According to DFT-r2SCAN, triclinic Na6Zn(SO4)4·2H2O in P-1, triclinic has a mean Bader basin volume (Na) of 8.7 Å³, a mean Bader basin volume (Zn) of 8.7 Å³, a mean Bader basin volume (H) of 1.5 Å³, a mean Bader basin volume (S) of 3.5 Å³ and a mean Bader basin volume (O) of 16.0 Å³.

According to r2SCAN+rVV10, monoclinic C30H32Cl2Cu2N6O2S2 in C2/m, monoclinic has a mean Bader basin volume (N) of 13.0 Å³, a mean Bader basin volume (H) of 6.0 Å³, a mean Bader basin volume (Cu) of 14.4 Å³, a mean Bader basin volume (C) of 10.1 Å³, a mean Bader basin volume (O) of 17.1 Å³ and a mean Bader basin volume (S) of 15.1 Å³.

At the DFT-r2SCAN level, Sc2Pd2Zn3 in C2/m shows a mean Bader basin volume (Sc) of 11.6 Å³, a mean Bader basin volume (Pd) of 22.5 Å³ and a mean Bader basin volume (Zn) of 16.3 Å³.

At the DFT-r2SCAN level, tetragonal Sc2MgRh2 in P4/mbm, tetragonal shows a mean Bader basin volume (Sc) of 10.9 Å³, a mean Bader basin volume (Mg) of 8.5 Å³ and a mean Bader basin volume (Rh) of 29.9 Å³.

At the DFT-r2SCAN level, orthorhombic Mg2Ag5Al5 in Pmmm, orthorhombic shows a mean Bader basin volume (Mg) of 7.7 Å³, a mean Bader basin volume (Ag) of 25.1 Å³ and a mean Bader basin volume (Al) of 15.8 Å³.

According to DFT-r2SCAN, monoclinic Y6RhSe3S2 in C2/m, monoclinic has a mean Bader basin volume (Y) of 15.7 Å³, a mean Bader basin volume (Rh) of 32.8 Å³, a mean Bader basin volume (Se) of 31.8 Å³ and a mean Bader basin volume (S) of 27.6 Å³.

At the DFT-r2SCAN level, tetragonal ScNb2 in I4/mmm, tetragonal shows a mean Bader basin volume (Sc) of 12.8 Å³ and a mean Bader basin volume (Nb) of 23.8 Å³.

According to DFT-r2SCAN, Au4Zn3 in Im-3m has a mean Bader basin volume (Au) of 21.3 Å³ and a mean Bader basin volume (Zn) of 11.1 Å³.

At the DFT-r2SCAN level, orthorhombic CaMg2Ti2O7 in Cmc21, orthorhombic shows a mean Bader basin volume (Ca) of 10.9 Å³, a mean Bader basin volume (Mg) of 4.9 Å³, a mean Bader basin volume (Ti) of 6.7 Å³ and a mean Bader basin volume (O) of 13.3 Å³.

At the r2SCAN+U level, Ca2AcUO6 in R3 shows a mean Bader basin volume (Ca) of 12.2 Å³, a mean Bader basin volume (Ac) of 22.6 Å³, a mean Bader basin volume (U) of 16.1 Å³ and a mean Bader basin volume (O) of 16.1 Å³.

According to r2SCAN+U, cubic Li4CeCu3F12 in Im-3, cubic has a mean Bader basin volume (Li) of 2.7 Å³, a mean Bader basin volume (Ce) of 15.7 Å³, a mean Bader basin volume (Cu) of 11.0 Å³ and a mean Bader basin volume (F) of 12.0 Å³.

At the DFT-r2SCAN level, La4Ti5Te3O24 in P1 shows a mean Bader basin volume (La) of 18.7 Å³, a mean Bader basin volume (Ti) of 7.0 Å³, a mean Bader basin volume (Te) of 10.6 Å³ and a mean Bader basin volume (O) of 14.1 Å³.